First-principles data

Within PBEsol ΔSCF on r2SCAN+rVV10 geometries, a surface Ir atom (bonded to 9 Ir, and to Cl of the adsorbate; level with the adsorbate-free surface's top heavy atom; one of 6 alike) beside reacted PCl3 (split into ClP (on Ir) and 2 × Cl (on Ir)) on clean Ir(111) surface (surface coverage 0.98 nm⁻²) (remark: its lab check passed, but had no case like this; other products may be lower) is found to have an Ir 4f7/2 BE (vs. EF, one-point calibration to experiment) of 60.52 eV and an Ir 4f7/2 binding energy shift relative to the substrate peak of -0.29 eV.